hexagonal MoS₂ (2H, P63/mmc) with 12.5% Re occupancy of the Mo site (2.3×10²¹ Re atoms/cm³), bulk layered crystal, periodic array of neutral dopants, at the undoped r2SCAN+rVV10 lattice
functional: r2SCAN+rVV10
remark: not checked against measurements; rough, as the carriers share unlike valleys
mean linear lattice strain if the cell were freed: -0.102 %
lattice strain along c if the cell were freed: -0.521 %
lattice strain perpendicular to c if the cell were freed: 0.108 %
linear lattice strain per dopant density: -0.44 Å³
theoretical change in the band gap from the dopants' lattice strain alone: -0.030 eV